Calculated properties

Calculations on Fe on Al's site in α-Al2O3 in R-3c (charge +1, spin 1, about C1 symmetry, nucleus: O with 1 Fe at 1.87 Å and 3 Al at 1.88 to 2.03 Å, 1.87 Å from the atom with the most spin, the higher in isotropic coupling's size of 2 such) with HSE06 yield a ¹⁷O HFC principal value A<sub>ii</sub> (lowest in magnitude) of 0.25 MHz, a ¹⁷O A-tensor eigenvalue of intermediate magnitude of 8.16 MHz, an oxygen-17 hyperfine interaction tensor eigenvalue farthest from zero of -12.0 MHz and a core correction A<sub>1c</sub> to the ¹⁷O Fermi-contact hyperfine coupling of -0.20 MHz. With HSE06, we obtain for H<sub>i</sub>–N<sub>i</sub> in monoclinic hafnium oxide in P2<sub>1</sub>/c (charge -1, spin 1/2, about C1 symmetry, nucleus: O with 4 Hf at 2.10 to 2.28 Å and 1 H at 2.20 Å, 2.58 Å from the atom with the most spin) (remark: this charge is never the stable one) a ¹⁷O HFC principal value A<sub>ii</sub> (lowest in magnitude) of -6.98 MHz, a ¹⁷O A-tensor eigenvalue of intermediate magnitude of -7.06 MHz, an oxygen-17 hyperfine interaction tensor eigenvalue farthest from zero of -15.5 MHz and a core correction A<sub>1c</sub> to the ¹⁷O Fermi-contact hyperfine coupling of 1.95 MHz.